| compound | space group | theory | result |
|---|---|---|---|
| Sc₅Ni₄In | P4/mmm | r²SCAN | avg. Bader vol. (Sc) 11.3 Å^3; avg. Bader vol. (Ni) 20.8 Å^3; avg. Bader vol. (In) 29.7 Å^3 |
| Y₂Ga₂Al | C2/m | r²SCAN | avg. Bader vol. (Y) 17.7 Å^3; avg. Bader vol. (Ga) 28.6 Å^3; avg. Bader vol. (Al) 16.1 Å^3 |
| Ca2Mn9O13 | P-1 | r2SCAN+U | avg. Bader vol. (Ca) 11.3 Å^3; avg. Bader vol. (Mn) 9.1 Å^3; avg. Bader vol. (O) 12.6 Å^3 |
| Nb₃WSe₂S₆ | Imm2 | r2SCAN+rVV10 | avg. Bader vol. (Nb) 12.8 Å^3; avg. Bader vol. (W) 13.7 Å^3; avg. Bader vol. (Se) 24.9 Å^3; avg. Bader vol. (S) 22.7 Å^3 |
| Li₇In₂ | P3̄m1 | r²SCAN | avg. Bader vol. (Li) 4.2 Å^3; avg. Bader vol. (In) 68.2 Å^3 |
| Ag₂CuSb | P4/mmm | r²SCAN | avg. Bader vol. (Ag) 17.4 Å^3; avg. Bader vol. (Cu) 13.9 Å^3; avg. Bader vol. (Sb) 22.3 Å^3 |
| InAsSe₃S | P1 | r2SCAN+rVV10 | avg. Bader vol. (In) 20.3 Å^3; avg. Bader vol. (As) 16.8 Å^3; avg. Bader vol. (Se) 33.1 Å^3; avg. Bader vol. (S) 30.3 Å^3 |
| ordered BaPd₃In₀.₅Al₀.₅ | C2/m | r²SCAN | avg. Bader vol. (Ba) 27.0 Å^3; avg. Bader vol. (Pd) 24.0 Å^3; avg. Bader vol. (In) 22.0 Å^3; avg. Bader vol. (Al) 8.9 Å^3 |
| Ca₃Sn₄Te₈ | C2/m | r2SCAN+rVV10 | avg. Bader vol. (Ca) 14.7 Å^3; avg. Bader vol. (Sn) 24.5 Å^3; avg. Bader vol. (Te) 44.2 Å^3 |
| ZrTi₂ZnC | P4/mmm | r²SCAN | avg. Bader vol. (Zr) 15.1 Å^3; avg. Bader vol. (Ti) 12.0 Å^3; avg. Bader vol. (Zn) 24.8 Å^3; avg. Bader vol. (C) 14.5 Å^3 |
| thortveitite-type manganese(II) diarsenate | - | r2SCAN+U | avg. Bader vol. (Mn) 10.7 Å^3; avg. Bader vol. (As) 7.3 Å^3; avg. Bader vol. (O) 14.8 Å^3 |
| TlIn₂PuI₆ | R3 | r2SCAN+U | avg. Bader vol. (Tl) 34.5 Å^3; avg. Bader vol. (In) 34.2 Å^3; avg. Bader vol. (Pu) 23.3 Å^3; avg. Bader vol. (I) 53.8 Å^3 |
| La₃Mg₂Sb₃O₁₄ | R3̄m | r²SCAN | avg. Bader vol. (La) 17.8 Å^3; avg. Bader vol. (Mg) 5.3 Å^3; avg. Bader vol. (Sb) 9.0 Å^3; avg. Bader vol. (O) 14.1 Å^3 |
| Zn₃CrN₄ | Pmn2₁ | r²SCAN | avg. Bader vol. (Zn) 10.4 Å^3; avg. Bader vol. (Cr) 7.5 Å^3; avg. Bader vol. (N) 12.9 Å^3 |
| La₃Au₄Sn₂ | C2/m | r²SCAN | avg. Bader vol. (La) 22.5 Å^3; avg. Bader vol. (Au) 27.2 Å^3; avg. Bader vol. (Sn) 26.6 Å^3 |
| CoRhIr₆ | P4/mmm | r²SCAN | avg. Bader vol. (Co) 9.3 Å^3; avg. Bader vol. (Rh) 12.5 Å^3; avg. Bader vol. (Ir) 14.8 Å^3 |
| ThOI | R3̄m | r2SCAN+rVV10 | avg. Bader vol. (Th) 21.9 Å^3; avg. Bader vol. (O) 12.6 Å^3; avg. Bader vol. (I) 43.5 Å^3 |
| Ba6AgIn5 | Cmmm | r²SCAN | avg. Bader vol. (Ba) 31.3 Å^3; avg. Bader vol. (Ag) 40.4 Å^3; avg. Bader vol. (In) 45.6 Å^3 |
| beta-thallium(I) tellurite | - | r2SCAN+rVV10 | avg. Bader vol. (Tl) 27.1 Å^3; avg. Bader vol. (Te) 19.2 Å^3; avg. Bader vol. (O) 14.9 Å^3 |
| Hf4FeNiP2 | Pm | r²SCAN | avg. Bader vol. (Hf) 14.3 Å^3; avg. Bader vol. (Fe) 17.2 Å^3; avg. Bader vol. (Ni) 16.9 Å^3; avg. Bader vol. (P) 19.5 Å^3 |
| B1 magnesium monoxide | - | r²SCAN | avg. Bader vol. (Mg) 4.5 Å^3; avg. Bader vol. (O) 14.1 Å^3 |
| Pd₄Pt₅Ge₄ | I4/m | r²SCAN | avg. Bader vol. (Pd) 15.4 Å^3; avg. Bader vol. (Pt) 17.6 Å^3; avg. Bader vol. (Ge) 11.8 Å^3 |
| Ba₂CdAmO₆ | Fm3̄m | r²SCAN | avg. Bader vol. (Ba) 23.9 Å^3; avg. Bader vol. (Cd) 13.1 Å^3; avg. Bader vol. (Am) 13.1 Å^3; avg. Bader vol. (O) 14.0 Å^3 |
| Mg₃Rh₄Ge | I4/mmm | r²SCAN | avg. Bader vol. (Mg) 5.0 Å^3; avg. Bader vol. (Rh) 21.4 Å^3; avg. Bader vol. (Ge) 13.6 Å^3 |